Computed values

## Cu5Ni2 (space group C2/m, monoclinic)
AM05 results
DOS within ~0.2 eV of E_F: 0.604 states/eV per atom

## MoP (space group P-6m2), (11-20) surface, 4.8 Å film
PBEsol results
work function: 4.80 eV

## corundum-type diindium trioxide, neutral H in an interstitial position, O-rich case, periodic cell with 40 atoms
PW91 results
remark: doubtful: it includes the strain energy of another functional's geometry
defect formation enthalpy ΔH_f: 0.85 eV

## ReCrO4 (space group P-43m, cubic)
r2SCAN results
lattice parameter a: 4.376 Å

## NbZrBSi(11-20) (space group R3m, rhombohedral), 6.8 Å slab
RPBE results
remark: doubtful: it includes the strain energy of another functional's geometry
surface energy: 2.14 J/m^2

## HgSiCSe (space group R3m, rhombohedral), freestanding sheet, layer number N = 1
PBE+D3(BJ) results
DOS within ~0.2 eV of E_F: 0.420 states/eV per atom

## NiRu3(110) (space group Cmc2_1, orthorhombic), 9.0 Å slab
LDA results
work function: 4.82 eV

## Ba2CuO3, (001) film, about 13 Å thick (on the ordered crystal's own axes), with Ca for the outermost Ba
PBEsol results
remark: doubtful
DOS within ~0.2 eV of E_F: 0.111 states/eV per atom

## Al3Ga2InP5N (space group Cm, monoclinic)
SCAN results
volume per atom: 19.2 Å³ per atom

## CuSr2O2I2 (space group I4/mmm, tetragonal), freestanding sheet, 3 layers thick
LDA results
remark: doubtful
DOS within ~0.2 eV of E_F: 0.157 states/eV per atom

## WNi(110) (space group P4/mmm, tetragonal), 7.5 Å slab
PBEsol results
surface energy: 3.03 J/m^2

## VNbCO(11-20) (space group R3m, rhombohedral), 6.1 Å slab
r2SCAN results
DOS within ~0.2 eV of E_F: 0.533 states/eV per atom